## a Ge vacancy near the interface of SiO2 on Si0.5Ge0.5(001) strained to Si, 4.9 Å into the Si0.5Ge0.5 from interface 1, at a site bonded to 2 Ge + 2 Si
HSE06 hybrid DFT results
remark: one site in one model; one charge is only metastable; this method missed its lab check
vertical level above valence band of Si0.5Ge0.5 (charge +1 to 0): -0.10 eV
relaxation energy after the vertical transition (charge +1 to 0): 0.29 eV
mass-weighted displacement ΔQ between the charge states (+1/0): 7.6 amu^½ Å